Simulation summary

Ta(110) (clean surface), surface Ta atom (bonded to 2 H and 10 Ta, and to Si of the adsorbate; 0.1 Å above the adsorbate-free surface's top heavy atom; one of 2 alike) beside reacted trisilylamine (split into H3NSi3 (on Ta) and 6 × H (on Ta)), surface coverage 0.81 nm⁻² by r2SCAN+rVV10 (remark: other products may be lower) => shortest bond length Ta-H 1.99 Å, longest bond length Ta-H 2.00 Å, shortest bond length Ta-Ta 2.78 Å, longest bond length Ta-Ta 3.46 Å, bond length Ta-Si (to the adsorbate) 2.52 Å